First-principles data

bare TiC(100) versus amorphous SiO2 with 4.1 OH per nm², initial uptake of HfCl4 after the inhibitor butanethiol (100 Pa; a layer with a one-molecule gap in each cell wherever it stays), precursor at 10 Pa
functional: transition-state theory on rev-vdW-DF2//r²SCAN+rVV10 (no better than guessing on published processes)
remark: this method missed its lab check on sticking probabilities; first steps on ideal surfaces, not a film's selectivity; one patch of a glass that a learned potential made; the slab has a lower form; this approach missed its lab check on selectivity
log₁₀(r(TiC(100))/r(SiO2)), T = 150 °C: 0.1
log₁₀(r(TiC(100))/r(SiO2)), T = 250 °C: 0.4
log₁₀(r(TiC(100))/r(SiO2)), T = 350 °C: 1